First-principles data

* C40 VSi2 (P6222): GGA-PBEsol energy of formation -0.6 eV/atom; vs experiment: formation enthalpy = -125.52 kJ/mol, or -0.43364 eV/atom (298 K)
* InSb$_2$S$_4$Cl (C2/m): SOGGA11 (remark: doubtful: it includes the strain energy of another functional's geometry) energy of formation -0.3 eV/atom
* Nb$_2$Ti$_2$CN$_3$ (P4/mmm): LDA (remark: doubtful: it includes the strain energy of another functional's geometry) energy of formation -1.7 eV/atom
* monoclinic HfMoSn$_2$Se$_8$ (C2/m): HSE (remark: not the ground state; doubtful: it includes the strain energy of another functional's geometry) energy of formation -0.6 eV/atom